At the HSE level, the In-O pair (In(Ga)–O(i)) in monoclinic Ga2O3 (charge -1, spin 1/2, on the Ga site with 6 O at a mean 2.00 Å, about C1 symmetry, nucleus: Ga with 5 O at 1.85 to 2.10 Å, 2.1 Å from the atom with the most spin, mean of 2 alike) (remark: this charge is never the stable one; the isotropic part lacks core polarization) shows a smallest-magnitude principal value of the ⁶⁹Ga hyperfine tensor of -75.6 MHz, an intermediate-magnitude principal value of the ⁶⁹Ga hyperfine tensor of -77.5 MHz and a principal value of A(⁶⁹Ga) with the greatest magnitude of -81.4 MHz.

At the HSE level, the B-Mn pair (B(Ga)–Mn(Ga)) in hexagonal GaN (charge +2, spin 1, about Cs symmetry, nucleus: Ga with 4 N at 1.94 to 2.02 Å, 3.18 Å from the atom with the most spin, mean of 2 alike) (remark: the isotropic part lacks core polarization) shows a smallest-magnitude principal value of the ⁶⁹Ga hyperfine tensor of 23.5 MHz, an intermediate-magnitude principal value of the ⁶⁹Ga hyperfine tensor of 23.8 MHz and a principal value of A(⁶⁹Ga) with the greatest magnitude of 28.5 MHz.